Pt2O3F2 [C2/m]; DFT (r2SCAN); formation energy: -0.88 eV atom⁻¹
Be3Ru [I4/mmm]; DFT (r2SCAN); formation energy: -0.34 eV atom⁻¹
TlPtK [F-43m]; DFT (r2SCAN); formation energy: -0.01 eV atom⁻¹
ZrV2H4 [I41/a]; DFT (r2SCAN); formation energy: -0.37 eV atom⁻¹
CuBaH3 [I4/mcm]; DFT (r2SCAN); formation energy: -0.37 eV atom⁻¹
Li3GeSb3Te7 [R3]; r²SCAN+rVV10; formation energy: -0.44 eV atom⁻¹
NiMo2B2 [Immm]; DFT (r2SCAN); formation energy: -0.50 eV atom⁻¹
Hg2MgLi [P4/mmm]; DFT (r2SCAN); formation energy: -0.31 eV atom⁻¹
BiCl3 [R-3]; r²SCAN+D4; formation energy: -1.19 eV atom⁻¹; vs experiment: BiCl3 (phase not stated): formation enthalpy -379.1 kJ/mol (298 K)
AlCaLi6Si [P3m1]; DFT (r2SCAN); formation energy: -0.18 eV atom⁻¹
CaSrBaO3 [P3m1]; r²SCAN+rVV10; formation energy: -2.99 eV atom⁻¹
NiLiSb [P-43m]; DFT (r2SCAN); formation energy: -0.41 eV atom⁻¹
Rh2Tc [P-3m1]; DFT (r2SCAN); formation energy: -0.09 eV atom⁻¹
LiYS2 [I41/amd]; DFT (r2SCAN); formation energy: -2.12 eV atom⁻¹
RhSrSi2 [Cmcm]; DFT (r2SCAN); formation energy: -0.72 eV atom⁻¹
LiNbO3-type SnMgO3; hybrid DFT (HSE06); formation energy: -2.13 eV atom⁻¹